DFT results

trigonal Sn₃Ge₄C [No. 156], -1.5% isotropic strain within the (101̄0) plane
functional: revPBE
density of states within about 0.2 eV of the Fermi level: 0.118 states/eV per atom

orthorhombic SnGe₃O₈ [No. 71]
functional: PBE
hole mass (harmonic mean over directions): 1.370 m_e

In2SbAs [P-4m2], P-4m2 order with 22% unlike pairs
functional: PBEsol
remark: doubtful: it includes the strain energy of another functional's geometry
formation energy: -0.11 eV per atom

L10 FeNi [No. 123]
functional: revPBE
density of states within about 0.2 eV of the Fermi level: 0.663 states/eV per atom
mean Fermi velocity: 4.516 10⁵ m/s
spin polarisation near the Fermi level: -51.21 %
largest spin moment on one atom: 2.766 μB
lab value: Fe0.5Ni0.5 (alloy, Fm-3m): ordered moment = 2.6 μB (for Fe, neutron diffraction and magnetometry)

monoclinic NbTa₃C₄ [No. 12], +3% isotropic strain within the (001) plane
functional: WC
calculated band gap: 0.00 eV

hexagonal Nb₅CN₄ [No. 187], at p = 3 GPa
functional: PBEsol
density of states within about 0.2 eV of the Fermi level: 0.293 states/eV per atom

SnBiSbTe4, sheet
functional: WC
electron affinity: 4.37 eV

rhombohedral Ga₂NAs [No. 160]
functional: PET-OMat-S (machine-learned potential)
formation energy: -0.08 eV per atom